Crystal  Case  Functional  Remark  Result
MoOCl4* dissociation to MoCl4* + O* on B/Mo(321) with 16.2 B atoms/nm²  supercell area of 1.11 nm²  RPBE//rev-vdW-DF2  it may split as it lands; the search may have missed a lower arrangement of the layer; the barrier may be far too high, as the top wasn't joined to the reactant; no saddle, as the path falls straight to the products  E_max(proposed path) − E(adsorbed reactant) 0.90 eV
reaction Ti(CH3)Cl3* → Ti(CH3)Cl2* + Cl* on Al-terminated γ-TiAl(110) precovered with 6.6 C2H5 per nm²  supercell area of 1.37 nm²  RPBE//rev-vdW-DF2  the surface itself rearranges; an adsorbed state may be short-lived; the barrier may be far too high, as the path may not begin at the reactant's lowest pose; the layer rearranges into a higher form than its reference, and a lower one may exist; may include a further rebuilding of the surface; the barrier may be far too high, as the top wasn't joined to the reactant; no saddle, as the path falls straight to the products; the reactant is unbound in this method, so this means little  E_max(proposed path) − E(adsorbed reactant) 3.57 eV
the reaction AlH2(Me-amd)* → AlH(Me-amd)* + H* on Al/Cu-terminated θ-CuAl2(101)  Me-amd: N,N'-dimethylacetamidinate  r²SCAN+rVV10//rev-vdW-DF2  the same calculation in rev-vdW-DF2 missed its lab check; no saddle, as the path falls straight to the products  E_max(proposed path) − E(adsorbed reactant) 0.17 eV; energy of the highest point on the proposed path relative to the gas-phase reactant -1.71 eV
the reaction Al(CH3CH(CH2)CH3)3Br* → Al(CH3CH(CH2)CH3)3* + Br* on Al-terminated D023-ZrAl3(110)  -  rev-vdW-DF2  this method missed its lab check; no saddle was found on the path; a reactant or product has no intact minimum  E_max(proposed path) − E(adsorbed reactant) 0.19 eV
reaction Co(tmeda)Cl2* → Co(tmeda)Cl* + Cl* on Si-terminated CoSi2(111) precovered with 6.1 I per nm²  1.49 nm² cell, tmeda: tetramethylethylenediamine  RPBE//rev-vdW-DF2  an adsorbed state may be short-lived; the layer rearranges into a higher form than its reference, and a lower one may exist; the search may have missed a lower arrangement of the layer; no saddle, and the path may rise further; the reactant is unbound in this method, so this means little  E_max(proposed path) − E(adsorbed reactant) 2.19 eV
decomposition of surface-bound BHF2 to surface-bound BF2 and hydrogen adatom on Rh(100)  -  RPBE//rev-vdW-DF2  no saddle was found on the path  E_max(proposed path) − E(adsorbed reactant) 0.00 eV; energy of the highest point on the proposed path relative to the gas-phase reactant 0.04 eV
reaction Al(C2H5)2(Cp)* → Al(C2H5)2* + (Cp)* on Al-terminated NiAl(100)  -  optB88-vdW//rev-vdW-DF2  the same calculation in rev-vdW-DF2 missed its lab check; an adsorbate's ring lies on the surface, and has nearly left its metal; no saddle was found on the path  E_max(proposed path) − E(adsorbed reactant) 0.22 eV
reaction Ru(Me-amd)2(CO)2* → Ru(Me-amd)2(CO)* + CO* on Ru(10-15) precovered with 5.9 Si per nm²  1.69 nm² cell, Me-amd: N,N'-dimethylacetamidinate  rev-vdW-DF2  this method missed its lab check on clean surfaces' barriers; an adsorbed state may be short-lived; no saddle, as the path falls straight to the products  E_max(proposed path) − E(adsorbed reactant) 0.02 eV